scalar-relativistic MP2 run on Al–La pair (neutral atoms, isolated), lowest electronic state found, relative to the separate atoms (remark: not checked against measurements) finished: potential energy of interaction with the atoms 1.2 Å apart = 69.87 eV, potential energy of interaction with the atoms 1.3 Å apart = 48.02 eV, potential energy of interaction with the atoms 1.4 Å apart = 32.57 eV, potential energy of interaction with the atoms 1.5 Å apart = 21.83 eV, potential energy of interaction with the atoms 1.6 Å apart = 14.46 eV, potential energy of interaction with the atoms 1.8 Å apart = 5.973 eV
scalar-relativistic Hartree-Fock run on In–Sn pair (neutral atoms, isolated), lowest electronic state found, relative to the separate atoms (remark: not checked against measurements) finished: potential energy of interaction with the atoms 2.4 Å apart = -0.227 eV
scalar-relativistic CCSD(T) run on K–Cr pair (neutral atoms, isolated), lowest electronic state found, relative to the separate atoms (remark: not checked against measurements) finished: potential energy of interaction with the atoms 0.5 Å apart = 910.7 eV, potential energy of interaction with the atoms 0.6 Å apart = 533.7 eV, potential energy of interaction with the atoms 0.7 Å apart = 306.6 eV, potential energy of interaction with the atoms 0.8 Å apart = 180.2 eV, potential energy of interaction with the atoms 0.9 Å apart = 114.7 eV, potential energy of interaction with the atoms 1 Å apart = 76.84 eV
scalar-relativistic MP2 run on an isolated pair of neutral As and La atoms, lowest electronic state found, relative to the separate atoms (remark: not checked against measurements) finished: potential energy of interaction with the atoms 0.4 Å apart = 5057.0 eV, potential energy of interaction with the atoms 0.45 Å apart = 3560.4 eV, potential energy of interaction with the atoms 0.5 Å apart = 2597.0 eV, potential energy of interaction with the atoms 0.6 Å apart = 1481.4 eV, potential energy of interaction with the atoms 0.7 Å apart = 888.3 eV, potential energy of interaction with the atoms 0.8 Å apart = 534.5 eV
scalar-relativistic LDA run on F–K pair (neutral atoms, isolated), lowest electronic state found, relative to the separate atoms (remark: not checked against measurements) finished: potential energy of interaction with the atoms 0.4 Å apart = 806.0 eV, potential energy of interaction with the atoms 0.45 Å apart = 609.1 eV, potential energy of interaction with the atoms 0.5 Å apart = 460.3 eV, potential energy of interaction with the atoms 0.6 Å apart = 254.4 eV, potential energy of interaction with the atoms 0.7 Å apart = 141.5 eV, potential energy of interaction with the atoms 0.8 Å apart = 80.83 eV
scalar-relativistic CCSD(T) run on Nb–Sb pair (neutral atoms, isolated), lowest electronic state found, relative to the separate atoms (remark: not checked against measurements) finished: potential energy of interaction with the atoms 0.4 Å apart = 5678.7 eV, potential energy of interaction with the atoms 0.45 Å apart = 4062.2 eV, potential energy of interaction with the atoms 0.5 Å apart = 3014.6 eV, potential energy of interaction with the atoms 0.6 Å apart = 1740.1 eV, potential energy of interaction with the atoms 0.7 Å apart = 1019.0 eV, potential energy of interaction with the atoms 0.8 Å apart = 604.9 eV
scalar-relativistic PBE0 run on Ar–Ca pair (neutral atoms, isolated), lowest electronic state found, relative to the separate atoms (remark: not checked against measurements) finished: potential energy of interaction with the atoms 1.1 Å apart = 66.38 eV, potential energy of interaction with the atoms 1.2 Å apart = 47.76 eV, potential energy of interaction with the atoms 1.3 Å apart = 34.18 eV, potential energy of interaction with the atoms 1.4 Å apart = 24.57 eV, potential energy of interaction with the atoms 1.5 Å apart = 17.61 eV, potential energy of interaction with the atoms 1.6 Å apart = 12.53 eV
scalar-relativistic Hartree-Fock run on B–W pair (neutral atoms, isolated), lowest electronic state found, relative to the separate atoms (remark: not checked against measurements) finished: potential energy of interaction with the atoms 0.15 Å apart = 10802.4 eV, potential energy of interaction with the atoms 0.2 Å apart = 5943.6 eV, potential energy of interaction with the atoms 0.25 Å apart = 3613.3 eV, potential energy of interaction with the atoms 0.3 Å apart = 2359.0 eV, potential energy of interaction with the atoms 0.35 Å apart = 1603.1 eV, potential energy of interaction with the atoms 0.4 Å apart = 1116.4 eV